Calculated properties

Formula, Case, Theory, Remark, Result
O_Cl defect in a free-standing BiOCl monolayer, -, HSE06, "such sites, shapes and spins missed their lab check", N_↑ − N_↓ (q = +2) 1 μ_B; N_↑ − N_↓ (q = +1) 0.0 μ_B; N_↑ − N_↓ (q = 0) 1 μ_B; N_↑ − N_↓ (q = -1) 0.0 μ_B
As_In defect in a free-standing InSe monolayer, -, HSE06, "such sites, shapes and spins missed their lab check", N_↑ − N_↓ (q = -2) 0.0 μ_B; minimum As–Se distance for defect charge -2 2.43 angstrom; Bader charge of the As atom in charge state -2 -0.27 e
vacant O site near the boundary between non-crystalline Al2O3 and non-crystalline InGaZnO4, "d = 1.5 Å from interface 1 into a-InGaZnO4, first shell 1 Ga / 2 In", HSE06, one site in one model, "total spin magnetic moment (q = +2) 0.00 μ_B; d(In–In), shortest across the vacancy in the +2 charge state 3.97 angstrom"
free-standing 2H-WSe2 monolayer with an Cr interstitial inside the layer, -, HSE06, "the same atoms are lower as another defect; such sites, shapes and spins missed their lab check", N_↑ − N_↓ (q = 0) 2 μ_B; minimum Cr–W distance for defect charge 0 2.31 angstrom; Bader charge of the Cr atom in charge state 0 0.73 e; N_↑ − N_↓ (q = -1) 3 μ_B; minimum Cr–W distance for defect charge -1 2.35 angstrom; Bader charge of the Cr atom in charge state -1 0.72 e
I-for-Te substitution in a freestanding 2H-phase MoTe2 monolayer, -, HSE06, "such sites, shapes and spins missed their lab check", N_↑ − N_↓ (q = +1) 0.0 μ_B; minimum I–Mo distance for defect charge +1 2.72 angstrom; Bader charge of the I atom in charge state +1 -0.29 e; minimum I–Mo distance for defect charge 0 2.74 angstrom; Bader charge of the I atom in charge state 0 -0.32 e; minimum I–Mo distance for defect charge -1 2.78 angstrom
Sn on Ga's site with added F near the interface of amorphous SiO2 on amorphous InGaZnO4 (model 2), 2.5 Å into the amorphous InGaZnO4 from interface 1, HSE06, one site in one model; its depth differs with its charge, total spin magnetic moment (q = +2) 0.00 μ_B
Mo–Se divacancy in freestanding monolayer 2H-MoSe2, -, HSE06, "the spin is unsure; such sites, shapes and spins missed their lab check", N_↑ − N_↓ (q = -1) 1 μ_B
Ge dangling bond (backed by two Ge and one O) with added OH near the interface of Al2O3 on Ge(001), "0.8 Å deep in Ge, interface 1, top Al2O3/Ge(001) interface", HSE06, one site in one model; the passivant also bonds to other atoms, total spin magnetic moment (q = 0) 0.00 μ_B